First-principles data

Within GW (G0W0 from HSE06), B5N3P2 (R3m) is found to have a computed width of the largest electronic gap close to E_F of 1.150 eV and a computed energy gap between occupied and unoccupied states of 1.150 eV. Within PBEsol+DMFT, TiNi7 (P-6m2) is found to have a largest local d moment surviving at long times in the paramagnet of 0.257 μ_B and a largest instantaneous d-electron local moment of 1.616 μ_B. monoclinic Hg2Ge2PAs3 (C2) was studied in DFT (r2SCAN), where its computed energy gap between occupied and unoccupied states equals 0.033 eV. Within DFT-PBEsol, Ga incorporated on the Ni sublattice (GaNi) (site 4 of 4) in rhombohedral Fe3CoNi4 (R3m) (25% Ga) is found to have a D(E) averaged from about 0.4 eV below to about 0.4 eV above E_F of 1.146 states/eV per atom, a spin polarisation of the electronic states near the Fermi level of -34.88 %, a M_tot per cell of 10.36 μ_B and a maximum atom-resolved spin moment of 2.567 μ_B. Within r²SCAN+D3(BJ)-ATM, Ir incorporated on the Pd sublattice (IrPd) in tetragonal palladium tetrafluoride (I4_1md) (1 in 8) is found to have a M_tot per cell of 1 μ_B and a maximum atom-resolved spin moment of 0.620 μ_B. Within SevenNet-0 (machine-learned potential), Na incorporated on the Ag sublattice (NaAg) in monoclinic AgGeTaO5 (C2/c) (1 in 4) is found to have a substitution energy E_sub of -3.34 eV. trigonal HfTi2SiC4 (P3m1) was studied in r²SCAN+rVV10, where its electron effective mass m* equals 0.66 mₑ. tetragonal CaScSb (I4/mmm) was studied in OFR2, where its computed band gap E_g equals 0.00 eV. A neutral Ti-site vacancy (VTi) in hexagonal Hf3Ti2Ge3 (P6_3/mcm) (32-atom cell) was studied in hybrid DFT (HSE06), where its D(E) averaged from about 0.4 eV below to about 0.4 eV above E_F equals 0.409 states/eV per atom. Ir incorporated on the Si sublattice (IrSi) in cubic strontium metasilicate (Pm-3m) (12.5% Ir) was studied in hybrid DFT (HSE06) (remark: doubtful: the cells may be in different spin or electronic states, so their differences needn't come from the stated change), where its computed width of the largest electronic gap close to E_F equals 2.548 eV, its computed energy gap between occupied and unoccupied states equals 1.234 eV and its maximum atom-resolved spin moment equals 0.618 μ_B. Within DFT (r2SCAN), the tetragonal CaLaCo4As4 (101) surface (P4/mmm) (14.8 Å film) (remark: doubtful: the cells may be in different spin or electronic states, so their differences needn't come from the stated change) is found to have a maximum atom-resolved spin moment of 1.274 μ_B. Cd substituting for Pd in TiPt9Pd2 (P4/mmm) (1 in 4) was studied in DFT (r2SCAN), where its unit cell dimension a equals 3.933 Å, its c equals 11.84 Å, its avg. dopant–NN distance (12 neighbors) equals 2.818 Å and its relative change in mean atomic volume equals 0.957 %. Within DFT (r2SCAN), a neutral P-site vacancy (VP) (site 1 of 2) in tetragonal Sr8AuP5 (I-4) (28-atom cell) (remark: doubtful) is found to have a computed width of the largest electronic gap close to E_F of 0.719 eV. Within DFT (LDA), Cd incorporated on the Sn sublattice (CdSn) in rhombohedral SnSb2Te4 (R-3m) (1 in 4) (remark: doubtful: it includes the strain energy of another functional's geometry) is found to have a substitution energy E_sub of 0.11 eV. Cu incorporated on the Ge sublattice (CuGe) in thortveitite-type scandium pyrogermanate (1 in 8) was studied in hybrid DFT (HSE06), where its unit cell dimension a equals 6.405 Å, its lattice constant b equals 8.807 Å, its c equals 4.961 Å, its avg. dopant–NN distance (4 neighbors) equals 1.809 Å and its relative change in mean atomic volume equals 0.038 %. Within hybrid DFT (HSE06), the (11-20) surface of ScTlGeBr6 (P312) (7.0 Å film) is found to have an ionisation energy of 7.27 eV. The (100) surface of Ti2Pd2Ag (P4/mbm) (14.8 Å film) was studied in DFT-PBEsol, where its workfunction equals 3.97 eV. Within DFT-PBEsol, tetragonal Sc2Zn2Al (P4/mbm) is found to have an average volume per atom of 17.9 Å3/atom. Within HSE06+D3, a 2D sheet of rhombohedral Mo4Se7S (R3m) (2 layers) is found to have a computed E_g (direct) of 1.958 eV. UAuCu4 (F-43m) was studied in DFT-PBEsol (remark: not the ground state), where its unit cell dimension a equals 7.020 Å. When UAuCu4 (F-43m) is measured, a = 7.079 Å (AuBe5 type, annealed 8 days at 727 C, X-ray diffraction). Within hybrid DFT (HSE06), monoclinic Zn4Hg4TeSSe6 (Pm) is found to have an average volume per atom of 26.5 Å3/atom. A neutral Sc interstitial in ScHfSb (P4/nmm) (24-atom cell, from the pure elements) was studied in r²SCAN+SOC, where its E_f equals 3.09 eV. Within mBEEF, B substituting for N (site 1 of 6) in Hf3Zr4CN6 (P1) (1 in 12) is found to have a D(E) averaged from about 0.4 eV below to about 0.4 eV above E_F of 0.275 states/eV per atom. tetragonal UNI (P4/nmm) was studied in DFT-PBEsol (remark: doubtful), where its D(E) averaged from about 0.4 eV below to about 0.4 eV above E_F equals 1.446 states/eV per atom and its spin polarisation of the electronic states near the Fermi level equals 93.30 %.